Calculations on an eta-Ti3N2(11-20) slab in R-3m, #166 (4.5 Å slab) with LDA yield a density of states within about 0.2 eV of the Fermi level of 0.649 states/eV per atom. Calculations on MgNbPt2 in P4/mmm with r2SCAN+SOC yield a density of states within about 0.2 eV of the Fermi level of 0.378 states/eV per atom. With HISS, we obtain for an ordered Ta0.5Nb2.5W(100) slab in I4/mmm, #139 (6.9 Å slab) a density of states within about 0.2 eV of the Fermi level of 0.878 states/eV per atom. Calculations on the (100) surface of Mg2ScZn in I4/mmm (4.5 Å film) with SOGGA yield a density of states within about 0.2 eV of the Fermi level of 0.675 states/eV per atom. With HISS, we obtain for a (100)-cut slab of Pt5Ti (approximately 10 Å thick, with Ir on the outermost Pt sites) a density of states within about 0.2 eV of the Fermi level of 0.670 states/eV per atom. Calculations on AlTi4GeN2 in P-6m2, #187 with r²SCAN yield a density of states within about 0.2 eV of the Fermi level of 0.436 states/eV per atom. With optB88-vdW, we obtain for a Pd8As2P(100) slab in C2/m, #12 (20.2 Å slab) a density of states within about 0.2 eV of the Fermi level of 0.410 states/eV per atom. With r²SCAN, we obtain for a Zr4ScN5(110) slab in I4/m, #87 (10.1 Å slab) a density of states within about 0.2 eV of the Fermi level of 0.345 states/eV per atom. With GGA-PBEsol, we obtain for the (110) surface of Pd2GeSi in P4mm (9.6 Å film) a density of states within about 0.2 eV of the Fermi level of 0.244 states/eV per atom. With HSE12s, we obtain for an Al2Zn2Au5(001) slab in C2/m, #12 (5.2 Å slab) a density of states within about 0.2 eV of the Fermi level of 0.251 states/eV per atom. Calculations on a WTi4Ge3(101) slab in I4/mcm, #140 (4.5 Å slab) with optB88-vdW yield a density of states within about 0.2 eV of the Fermi level of 1.024 states/eV per atom. With GGA-PBEsol, we obtain for a (001) film of CaPdIn2 (about 8 Å thick, with Cd for the outermost In) a density of states within about 0.2 eV of the Fermi level of 0.478 states/eV per atom. Calculations on a Rh3ZrGe2(10-10) slab in P63/mmc, #194 (3.7 Å slab) with LDA yield a density of states within about 0.2 eV of the Fermi level of 0.755 states/eV per atom. With r²SCAN, we obtain for a Ni3CoFe(010) slab in Cmcm, #63 (17.3 Å slab) a density of states within about 0.2 eV of the Fermi level of 0.645 states/eV per atom, a spin polarisation near the Fermi level of -60.04 % and a largest spin moment on one atom of 3.081 μB. With AM05, we obtain for an InAg5Au6(001) slab in Immm, #71 (18.2 Å slab) a density of states within about 0.2 eV of the Fermi level of 0.289 states/eV per atom. With HSE, we obtain for the (010) surface of Al2B3As3Sb2 in Imm2 (3.7 Å film) (remark: doubtful: the cells may differ in a second way, such as a distortion that only some of them made, so their differences needn't come from the stated change) a density of states within about 0.2 eV of the Fermi level of 0.247 states/eV per atom. Calculations on the (001) surface of BaAuGa2 in Cmcm (3.6 Å film) with WC yield a density of states within about 0.2 eV of the Fermi level of 1.189 states/eV per atom. With GGA-PBEsol, we obtain for a (100)-cut slab of HfGe2BiO8 (approximately 10 Å thick, with S on the outermost O sites) (remark: doubtful) a density of states within about 0.2 eV of the Fermi level of 0.280 states/eV per atom. Calculations on LaGeI in P-3m1, #164 with HSE06+D3(BJ) yield a density of states within about 0.2 eV of the Fermi level of 0.281 states/eV per atom. With GGA-PBEsol, we obtain for ordered In0.5Al1.5NAs in P3m1, #156 a density of states within about 0.2 eV of the Fermi level of 0.083 states/eV per atom, a shear modulus (Hill average) of 38.27 GPa, a Young's modulus (Hill average) of 101.6 GPa, an elastic constant C11 of 142.0 GPa, an elastic constant C12 of 73.54 GPa and an elastic constant C13 of 65.52 GPa. Calculations on the (11-20) surface of Ni2AgIn2 in P3m1 (4.3 Å film) with LDA (remark: doubtful) yield a density of states within about 0.2 eV of the Fermi level of 0.713 states/eV per atom. Calculations on TiSe2 in R-3m, #166 with r2SCAN+D3(BJ) yield a density of states within about 0.2 eV of the Fermi level of 0.220 states/eV per atom and a mean Fermi velocity of 3.566 10⁵ m/s. Calculations on the (110) surface of Fe3PtNi2 in P4/mmm (7.3 Å film) with LDA yield a density of states within about 0.2 eV of the Fermi level of 1.127 states/eV per atom and a largest spin moment on one atom of 3.072 μB. Calculations on Hf3RhAu2Al3 in P-62m with GGA-PBEsol yield a density of states within about 0.2 eV of the Fermi level of 0.484 states/eV per atom, a shear modulus (Hill average) of 73.12 GPa, a Young's modulus (Hill average) of 190.4 GPa, an elastic constant C11 of 240.3 GPa, an elastic constant C12 of 105.0 GPa and an elastic constant C13 of 131.5 GPa. Calculations on a Sn2Ni3Zr2(11-20) slab in R3m, #160 (8.7 Å slab) with r²SCAN yield a density of states within about 0.2 eV of the Fermi level of 0.729 states/eV per atom. Calculations on an ordered Si1.5Ge0.5C(010) slab in Cm, #8 (7.8 Å slab) with r²SCAN yield a density of states within about 0.2 eV of the Fermi level of 0.292 states/eV per atom. With GGA-PBEsol, we obtain for CaCoSb2 in P4/nmm a density of states within about 0.2 eV of the Fermi level of 0.498 states/eV per atom, a spin polarisation near the Fermi level of 19.05 % and a largest spin moment on one atom of 0.574 μB. Calculations on the (010) surface of La6SbTe3S2 in C2/m (6.5 Å film) with HSE yield a density of states within about 0.2 eV of the Fermi level of 0.408 states/eV per atom. Calculations on a Ni2RuW(100) slab in I-4m2, #119 (3.7 Å slab) with r2SCAN+rVV10 yield a density of states within about 0.2 eV of the Fermi level of 1.228 states/eV per atom. With r²SCAN, we obtain for the (110) surface of Zr2PdAl in P4/mmm (10.6 Å film) a density of states within about 0.2 eV of the Fermi level of 0.709 states/eV per atom. With r2SCAN+D3(BJ), we obtain for a SnTi3(010) slab in Cmcm, #63 (15.6 Å slab) a density of states within about 0.2 eV of the Fermi level of 1.055 states/eV per atom. Calculations on Ru3WSi2 in P4/mmm, #123 with HSE yield a density of states within about 0.2 eV of the Fermi level of 0.272 states/eV per atom.